We ran TM on Y3RuAu2 (space group P4/mmm) and found that its mean density of states in a window of roughly ±0.4 eV centred on E_F is 0.632 states/eV per atom. We ran HSE on Al₃RuTa₂ (space group No. 194) and found that its mean density of states in a window of roughly ±0.4 eV centred on E_F is 0.507 states/eV per atom. We ran r²SCAN on a neutral missing Y atom (VY) (12-fold site) in AlGa₂Y₆ (space group No. 189) (27 atoms/cell) and found that its mean density of states in a window of roughly ±0.4 eV centred on E_F is 1.128 states/eV per atom. When a neutral missing O atom (VO) in Ge₃OTi₅ (space group No. 193) (36 atoms/cell) is calculated with LDA, the mean density of states in a window of roughly ±0.4 eV centred on E_F is 0.613 states/eV per atom. We ran HISS on Cu substituting for Zn in V2Ir9Zn (space group P4/mmm) (1 in 4) and found that its mean density of states in a window of roughly ±0.4 eV centred on E_F is 0.486 states/eV per atom. When MgLaRhSi2 (space group F222) is calculated with MS-PBEl, the mean density of states in a window of roughly ±0.4 eV centred on E_F is 0.468 states/eV per atom. We ran r²SCAN on a neutral missing Sc atom (VSc) (4-fold site) in CoRuSc₆ (space group No. 139) (32 atoms/cell) and found that its mean density of states in a window of roughly ±0.4 eV centred on E_F is 0.803 states/eV per atom, its spin polarization near the Fermi level is 37.04 % and its highest spin moment of any atom is 1.218 μB. We ran TM on In incorporated on the Sn sublattice (InSn) in Ca₄PSn (space group No. 123) (1 out of 4) and found that its mean density of states in a window of roughly ±0.4 eV centred on E_F is 0.395 states/eV per atom. When a neutral missing Nb atom (VNb) (site 1 of 3) in Ge₇Nb₁₀ (space group No. 162) (34 atoms/cell) is calculated with GGA-PBEsol, the mean density of states in a window of roughly ±0.4 eV centred on E_F is 0.523 states/eV per atom. We ran GGA-PBEsol on Zr4GeSi (space group P4/mcc) and found that its mean density of states in a window of roughly ±0.4 eV centred on E_F is 0.579 states/eV per atom, its G_H is 89.82 GPa, its Hill Young's modulus E_H is 219.5 GPa, its C11 is 227.8 GPa, its C12 is 75.71 GPa and its C13 is 83.81 GPa. When Ge₂NbSb₂V (space group No. 99) is calculated with HISS+SOC, the mean density of states in a window of roughly ±0.4 eV centred on E_F is 0.164 states/eV per atom. We ran v2-sregTM on a neutral interstitial O atom (Oᵢ) in Hf₅N₅Zr (space group No. 12) (44 atoms/cell) and found that its mean density of states in a window of roughly ±0.4 eV centred on E_F is 0.345 states/eV per atom. When Al incorporated on the Si sublattice (AlSi) (next to 6 Pt and 3 Zr) in Pt₄Si₄Zr₃ (space group No. 12) (1 out of 12) is calculated with HSEsol, the mean density of states in a window of roughly ±0.4 eV centred on E_F is 0.243 states/eV per atom. We ran optB88-vdW on Hf₂Se₃TaTe₃ (space group No. 8) and found that its mean density of states in a window of roughly ±0.4 eV centred on E_F is 0.394 states/eV per atom. We ran rVV10 on a neutral Sn interstitial in Hf4SnSe10 (space group C2/m) (30-atom cell) and found that its mean density of states in a window of roughly ±0.4 eV centred on E_F is 0.202 states/eV per atom. When Ag incorporated on the Cu sublattice (AgCu) (4-fold site) in Al₄Cu₃La₂Pd (space group No. 21) (1 out of 9) is calculated with optB86b-vdW, the mean density of states in a window of roughly ±0.4 eV centred on E_F is 0.659 states/eV per atom.